Q: What does rev-vdW-DF2 give for InScAsI (space group P-6m2) (external pressure of 1 GPa)?
A: The volume is 30.1 Å^3/atom.